Calculated properties

cubic pyrochlore Ca2Ta2O7, at 5 GPa | DFT-r2SCAN (remark: without LO-TO splitting) | highest Γ-point phonon frequency: 938 cm^-1
SrHfF6 [Fm-3m], on the lattice of CaHfF6 | PBEsol0+SOC | computed lowest direct band-gap energy E_dir: 10.43 eV
SrCd2Bi2 [P-3m1, no. 164] | DFT-PBEsol | lowest optical phonon frequency at Γ (imaginary shown as negative): 32.61 cm^-1
KCdIrH6 [F-43m, no. 216] | DFT-r2SCAN (remark: without LO-TO splitting) | highest Γ-point phonon frequency: 2079 cm^-1
Ga4InSb5 [Imm2] | PET-OMAD-S (machine-learned potential) | Debye temperature from elastic constants: 223.2 K
ZnInAsSe [R3m, no. 160], -1% biaxial strain in the (0001) plane | MACE-MPA-0 (machine-learned potential) | cell volume per atom: 26.5 A^3/atom
ordered In0.6Ga0.4P0.6As0.4 [Imm2, no. 44] | DFT-PBEsol | cell volume per atom: 24.2 A^3/atom
Cd2SiS4 [I-42m] | DFT-PBEsol | computed lowest direct band-gap energy E_dir: 2.494 eV
YCo2P2 [I4/mmm, no. 139], -2.4% biaxial strain in the (100) plane | SevenNet-l3i5 (machine-learned potential) | lowest optical phonon frequency at Γ (imaginary shown as negative): 158.6 cm^-1
ordered Sr0.5Ca1.5PbSnO6 [P1, no. 1] | DFT-r2SCAN | average electronic part of the relative permittivity: 4.691 | orientationally averaged refractive index in the long-wavelength limit: 2.166
BaTiO3 [R-3, no. 148] | PBEsol+DMFT | max. long-lived d moment (PM state): 0.000 μ_B | max. d-shell μ_inst: 1.177 μ_B
BaAu2P4 [Fddd, no. 70] | DFT-r2SCAN (remark: without LO-TO splitting) | highest Γ-point phonon frequency: 455 cm^-1